[DFT-LDA] perovskite-type SrTiO3, (110) film clamped to the lattice of SrRuO3, space group Cc, pseudocubic axes a ≤ b (remark: not checked against measurements): lattice parameter along the a axis = 3.853 Å, lattice constant b = 3.853 Å, unit cell parameter c = 3.864 Å, cell volume divided by the number of formula units = 57.37 Å3, mean octahedron–anion–octahedron bond angle = 170.7 deg, largest departure of a unit-cell angle from 90° = 0.3 deg